formula & space group & method & result \\
\hline
C₁₁H₈AgN₅O₃ & P1̄ & r²SCAN+rVV10 & average volume per atom 9.9 Å³/atom \\
CrMn$_{6}$Co$_{5}$ & Cmmm, orthorhombic & DFT-r2SCAN & plasma frequency ω$_{p}$ 2.73 eV; rms Fermi velocity ⟨v_F²⟩^(1/2) 2.29 ×10⁵ m/s; ρ$_{0}$ × λ 17.8 ×10⁻¹⁶ Ω m²; minimum unscreened plasma frequency 2.62 eV; ω$_{p}$,max 2.88 eV; product of bulk resistivity and mean free path (ρ$_{0λ}$) along the optimal axis 16.6 ×10⁻¹⁶ Ω m² \\